{"formula": "CdMgZnTe3", "sg": "Cc", "xc": "TASK", "hole mass (harmonic mean over directions) [m_e]": 0.355}
{"formula": "Cs2MgC2O6", "sg": "R-3m", "xc": "TPSS", "remark": "doubtful", "hole mass (harmonic mean over directions) [m_e]": 1.945}
{"formula": "In2Ga2Al3N7", "sg": "R3m", "xc": "r²SCAN", "hole mass (harmonic mean over directions) [m_e]": 0.638}
{"formula": "Ca6SeSTe4", "sg": "C2/m", "xc": "optB88-vdW", "hole mass (harmonic mean over directions) [m_e]": 0.363}
{"formula": "RbCd2BO3Cl2", "sg": "R32", "xc": "HISS", "hole mass (harmonic mean over directions) [m_e]": 2.077, "shear modulus (Hill average) [GPa]": 9.87, "Young's modulus (Hill average) [GPa]": 26.14, "elastic constant C11 [GPa]": 62.49, "elastic constant C12 [GPa]": 23.82, "elastic constant C13 [GPa]": 15.41}
{"formula": "SrMg2AsP", "sg": "P3m1", "case": "1/1 superlattice", "xc": "GLLB-SC", "hole mass (harmonic mean over directions) [m_e]": 0.378}
{"formula": "Ba2PbSrO4", "sg": "P4/mmm", "xc": "GGA-PBEsol", "hole mass (harmonic mean over directions) [m_e]": 0.201, "shear modulus (Hill average) [GPa]": 42.59, "Young's modulus (Hill average) [GPa]": 109.7, "highest zone-centre vibration of the computed cell [cm⁻¹]": 272.9, "Poisson's ratio (Hill average)": 0.288, "longitudinal speed of sound in a polycrystal [km/s]": 4.535}
{"formula": "GaAl2B2N5", "sg": "R3m", "xc": "GGA-PBEsol", "hole mass (harmonic mean over directions) [m_e]": 0.895, "shear modulus (Hill average) [GPa]": 117.0, "Young's modulus (Hill average) [GPa]": 301.3, "elastic constant C11 [GPa]": 376.7, "elastic constant C12 [GPa]": 194.3}